Simulation summary

crystal & symmetry & functional & volume [Å³ per atom] \\
\hline
InB3SbAs3 & P1, No. 1 & r²SCAN & 18 \\